First-principles data

formula  symmetry  case  method  remark  result
monoclinic C2H6S6  No. 14  -  r2SCAN+D3(BJ)  -  V/N 16 Å3/atom
cubic RuNb3  No. 223  [111] axis strained uniaxially by +0.5%  r2SCAN  -  a-axis lattice constant 5.144 angstrom; D_calc 9.270 g/cc; average nearest-neighbor distance 2.646 angstrom; shortest Nb–neighbor distance in the first coordination shell 2.572 angstrom; maximum distance from Nb to its first-shell neighbors 3.160 angstrom; mean transverse strain ε_trans -0.187 %
PbGeSi  P-3m1  -1.2% biaxial strain in the (0001) plane  r2SCAN  -  strain perpendicular to the (0001) plane 3.374 %
WAu5  P-62m  +2.4% biaxial strain in the (0001) plane  PBEsol  -  spectral reflectance at 589 nm 49.71 %; optical constant n at 589 nm 3.838; optical constant k at λ = 589 nm 2.668; optical constant k at λ = 193 nm 1.967
KGdRu2O6  P4/mmm  on the lattice of KLaRu2O6  LAK  doubtful: the cells may be in different spin or electronic states, so their differences needn't come from the stated change  net magnetization 1.1 Bohr magnetons per atom
tetragonal ordered Zn0.2Cd0.8Se  No. 82  -  TPSSh  -  calculated Eg (direct) 1.506 eV
monoclinic Ru3Mg2O8  No. 12  -  r2SCAN  doubtful: two programs disagree under PBEsol  density of states N(E) averaged over approximately EF ± 0.4 eV 0.319 states/eV per atom; electron spin polarization in an energy window around EF -67.45 %; largest local magnetic moment (spin contribution) 1.274 Bohr magnetons
tetragonal Ca2OPo  No. 129  -  r2SCAN  -  electron effective mass m* 0.34 m_e
1T-SiTe2  No. 164  -  r2SCAN+D4  -  V/N 28 Å3/atom
tetragonal SnU  No. 123  -  PBEsol  -  density of states N(E) averaged over approximately EF ± 0.2 eV 2.072 states/eV per atom; average electron speed at the Fermi level 1.777 10⁵ m/s; electron spin polarization in an energy window around EF 50.69 %; Voigt–Reuss–Hill shear modulus 29.71 GPa; E_Hill 78.36 GPa; C11 104.8 GPa
In2Al4Sb3As3  P3m1  on the lattice of Ga2Al4Sb3As3  HSEsol  -  calculated Eg (direct) 0.383 eV
CsIrF6  R-3m  -  LDA  -  density of states N(E) averaged over approximately EF ± 0.2 eV 0.951 states/eV per atom; electron spin polarization in an energy window around EF -99.99 %; largest local magnetic moment (spin contribution) 0.861 Bohr magnetons
CCl3F3Si  C2/m  at 1 GPa  HSE06+D3  -  calculated Eg (direct) 7.841 eV
rhombohedral Zn3Sn2S3Se2  No. 160  -  PBEsol  -  density of states N(E) averaged over approximately EF ± 0.2 eV 0.150 states/eV per atom
monoclinic FePTe  No. 14  -  HSE06  -  calculated band gap 1.9 eV
tetragonal SNF  No. 114  3 GPa  evGW0@r2SCAN  -  photon energy at which the absorption coefficient reaches 10 μm⁻¹ 6.684 eV; spectral reflectance at 589 nm 8.740 %; optical constant n at 589 nm 1.839; optical constant k at λ = 589 nm 0.000; optical constant n at 193 nm 2.402; optical constant k at λ = 193 nm 0.051
rhombohedral MoTi2ZrN4  No. 160  -0.5% equibiaxial strain in (0001)  r2SCAN  -  V/N 10 Å3/atom
BaGeAs2O8  C2/m  -0.8% biaxial strain in the (001) plane  r2SCAN  -  maximum distance from As to its first-shell neighbors 1.714 angstrom; strain perpendicular to the (001) plane 0.440 %
orthorhombic Ru3Mo  No. 25  -  RPA@r2SCAN  -  formation energy per atom 0.0 eV atom⁻¹
tetragonal GaHgAg6  No. 123  -  LDA  -  formation energy per atom -0.1 eV atom⁻¹
hexagonal In3Rh2Ti3  No. 189  -  HSE06  -  calculated band gap 0.0 eV
trigonal Al3In3Sb2As4  No. 156  -  MS1  -  V/N 28 Å3/atom
tetragonal Al5Ni3PtCo  No. 107  +3% equibiaxial strain in (001)  PBEsol  -  V/N 12 Å3/atom
CoNiGeSi  Pm  -1% biaxial strain in the (001) plane  LDA  -  density of states N(E) averaged over approximately EF ± 0.2 eV 0.356 states/eV per atom